Calculated properties

With r2SCAN+U, we obtain for CaTi2O4 [Pnma] an effective mass of holes in the b direction of 2.4 m_e and a hole effective mass along the c axis of 34 m_e.

With r2SCAN, we obtain for NaErSe2 [R-3m, No. 166] a m* of holes parallel to the (001) plane of 0.52 m_e and a hole effective mass along the c axis of 3.5 m_e.